According to hybrid DFT (HSE06), a K atom occupying a Si lattice site in 4H-SiC (Wyckoff 2a site, 4-fold coordinated by C, mean neighbour distance 1.88 Å) has a nearest-neighbour K–C distance, charge state -2 of 2.27 Å, a K off-site displacement, q = -2 of 0.18 Å, a nearest-neighbour K–C distance, charge state -3 of 2.36 Å and a K off-site displacement, q = -3 of 0.02 Å.